Q: What does r2SCAN+rVV10 give for trigonal NbON (niobium(V) oxynitride) in #156?
A: The density is 5.24 g/cm^3, the decomposition energy ΔE_d (compound minus competing phases) is 356 meV/atom and the cohesive energy is 6.50 eV/atom.

Task: estimate the r2SCAN result for hexagonal Cs₂Fe₂O₃Se in #186.
Answer: cell volume per atom 24 Å³/atom